DFT results

crystal  space group  case  theory  remark  result
C2H6Hg  P21/c  -  PET-MAD-S 1.6+D3(BJ) (machine-learned potential)  doubtful: it relaxed to a cell whose proportions differ from the given one's by over 8%  ΔE$_{f}$ 0.0 eV per atom
HgVS$_{2}$  Pmc2$_{1}$  ferromagnetically ordered  r2SCAN+D3(BJ)  -  net magnetization 0.2 μB per atom
AgNiIn2  P3m1  at 12 GPa  r2SCAN  -  ΔV/V$_{0}$ -11.45 %
PbMgSe$_{2}$  P4/mmm  -  MACE-MPA-0 (machine-learned potential)  -  atomic volume 23 A^3/atom